Compound	Symmetry	Functional	Inverse screening radius [Å⁻¹]
SnLi2TeO6	No. 34	a fit to the RPA's screening (on r²SCAN's bands)	1.43
Al3AgAs2Te2	No. 115	a fit to the RPA's screening (on r²SCAN's bands)	1.17
ordered Mg0.5Hg0.5SnAs2	No. 82	a fit to the RPA's screening (on r²SCAN's bands)	1.14
Bi3InS6	P21/m	a fit to the RPA's screening (on r²SCAN's bands)	1.23
SnPdZr	No. 216	a fit to the RPA's screening (on r²SCAN's bands)	1.36
Lu2O3	Ia-3	a fit to the RPA's screening (on r²SCAN's bands)	1.42
Ga4CdAs4Se	No. 160	a fit to the RPA's screening (on r²SCAN's bands)	1.19
Ca2Ge7O16	No. 117	a fit to the RPA's screening (on r²SCAN's bands)	1.39
MgBF5	No. 15	a fit to the RPA's screening (on r²SCAN's bands)	1.49
chalcopyrite copper gallium selenide	No. 122	a fit to the RPA's screening (on r²SCAN's bands)	1.22
tricadmium silicate (Cd3SiO5)	No. 129	a fit to the RPA's screening (on r²SCAN's bands)	1.40
InCd2AgS4	No. 31	a fit to the RPA's screening (on r²SCAN's bands)	1.22